DFT results

[PBEsol on r²SCAN+rVV10 geometries] metal-ferroelectric-metal stack of (111)-oriented Pca2_1 Hf₀.₅Zr₀.₅O₂ and Pt(111) electrodes at zero bias, 6 cation planes thick, ordered alloy, fcc Pt strained to fit the film, abrupt single-domain model, polarization counted from cubic fluorite, with 1 O added for each outermost cation at its top interface, polarized away from the top interface (remark: the same calculation in HSE06 missed its lab check; an electrode reconstructed): n-type SBH (polarization away from the interface) = 2.67 eV, electron injection barrier at the electrode to which the polarization points = 2.10 eV, E_F − E_V at the interface that the polarisation points away from = 1.33 eV, E_F − E_V at the interface that the polarisation points towards = 1.90 eV
[PBEsol with a finer k-mesh on r²SCAN+rVV10 geometries] short-circuited TiN(111)/Hf₀.₅Zr₀.₅O₂(001)/TiN(111) capacitor with a polar Pca2_1 film and Ti-terminated electrodes, N = 8 cation planes, ordered alloy, strained rock-salt TiN fitted to the film, atomically sharp single-domain model, polarization referenced to cubic fluorite, Ru replacing the electrode metal in the plane touching the top interface, polarization directed away from the top interface (remark: the same calculation in HSE06 missed its lab check; the film became distorted at an interface): n-type SBH (polarization away from the interface) = 1.15 eV, electron injection barrier at the electrode to which the polarization points = 0.27 eV, E_F − E_V at the interface that the polarisation points away from = 2.85 eV, E_F − E_V at the interface that the polarisation points towards = 3.72 eV